{"formula": "unsupported (001) nanosheet comprising 6 cationic layers of orthorhombic Pca21-HfO2", "case": "bulk P ∥ c, 1×2 cell, 1 × [F⁻(ads) on the +P face, substitutional F_O on the −P face] per 52 Å² cell", "xc": "r²SCAN+rVV10", "remark": "not checked against measurements; the k-mesh can miss a band edge", "depth of the bulk conduction band minimum below the vacuum level of the positive polar face [eV]": 3.29, "electron affinity from the bulk CBM at the negative polar surface [eV]": 3.54}